Calculated properties

Q: What does DFT (r2SCAN) give for a disordered solid solution of Co₂Mn₀.₅Ti₀.₅Sn [Fm-3m]?
A: The energy of formation is -0.25 eV per atom.

Task: estimate the DFT (r2SCAN) result for Zr8O3N [C2/m].
Answer: energy of formation -1.78 eV per atom

Task: estimate the r2SCAN+rVV10 result for a disordered solid solution of Cu₀.₁Ag₀.₉GaTe₂ [I-42d].
Answer: energy of formation -0.30 eV per atom

Task: estimate the r2SCAN+rVV10 result for RhCa₂B [C2/m].
Answer: energy of formation -0.34 eV per atom

Task: estimate the DFT (r2SCAN) result for a disordered solid solution of BeSSe (Se content 24.6%) [F-43m].
Answer: energy of formation -1.14 eV per atom

Task: estimate the r2SCAN+rVV10 result for a disordered solid solution of SnSSe (Se content 50%) [Pnma].
Answer: energy of formation -0.50 eV per atom

Task: estimate the DFT (r2SCAN) result for a random alloy of Lu0.7Sc1.3Si2O7 [C2/m].
Answer: energy of formation -3.45 eV per atom

Task: estimate the DFT (r2SCAN) result for PtU₂C₂ [I4/mmm].
Answer: energy of formation -0.49 eV per atom

Q: What does DFT (r2SCAN) give for a disordered solid solution of Sc₅Ge₂.₂₅Si₀.₇₅ [P6₃/mcm]?
A: The energy of formation is -0.89 eV per atom.

Q: What does DFT (r2SCAN) give for a disordered solid solution of BN₀.₉₂₃As₀.₀₇₇ [F-43m]?
A: The energy of formation is -0.98 eV per atom.

Q: What does r2SCAN+rVV10 give for NiNb₂Se₅ [Cmcm]?
A: The energy of formation is -0.85 eV per atom.

Task: estimate the DFT (r2SCAN) result for a disordered solid solution of Y₅Ir₀.₅Rh₁.₅In₄ [Pbam].
Answer: energy of formation -0.79 eV per atom

Q: What does DFT (r2SCAN) give for NbCoAs [Pnma]?
A: The energy of formation is -0.50 eV per atom.

Task: estimate the r2SCAN+rVV10 result for HgPb₂O₂I₂ [C2/m].
Answer: energy of formation -0.91 eV per atom

Task: estimate the DFT (r2SCAN) result for a disordered solid solution of Sr(O₀.₇₅N₀.₂₅)₂ [I4/mmm].
Answer: energy of formation -1.61 eV per atom

Task: estimate the r2SCAN+rVV10 result for a disordered solid solution of HgSTe (Te content 38.1%) [P3₂21].
Answer: energy of formation -0.18 eV per atom